[HISS] Ir4Pt4CuNi5 (P-1): magnetic moment = 0.68 Bohr magnetons per atom
[r2SCAN] CoNi₃Cu₄ (Fmm2): magnetic moment = 0.43 Bohr magnetons per atom
[HSE12s] SmAu₂Si₂(1 0 0) (I4/mmm), film thickness 4.3 Å: magnetic moment = 1.29 Bohr magnetons per atom
[PBEsol+SOC] U₂Ir₂Tl (P4/mbm): magnetic moment = 0.29 Bohr magnetons per atom
[vdW-DF-cx] Co2Cu5 (I4/mmm), (101) surface, 10.0 Å film: magnetic moment = 0.46 Bohr magnetons per atom
[r²SCAN+rVV10] CdMn₂Br₆ (P3̄1m), 2D sheet, layer count 2: magnetic moment = 1.11 Bohr magnetons per atom
[optPBE-vdW] VSCl (C2/m), 2D sheet, layer count 2: magnetic moment = 0.67 Bohr magnetons per atom
[r2SCAN] Mn₂FeCoC₄ (C2): magnetic moment = 0.52 Bohr magnetons per atom
[HSE06] MnFe₃PtNi₃(0 1 0) (Imm2), film thickness 9.0 Å: magnetic moment = 2.08 Bohr magnetons per atom
[rSCAN] Cs₂MgMnF₆ (P4/mmm): magnetic moment = 0.50 Bohr magnetons per atom
[r²SCANh] ZnCdMnNbO₆ (P1): magnetic moment = 0.40 Bohr magnetons per atom
[r²SCAN+rVV10] Zr₅RuCo₄(1 0 1) (P4/mmm), film thickness 9.3 Å: magnetic moment = 0.42 Bohr magnetons per atom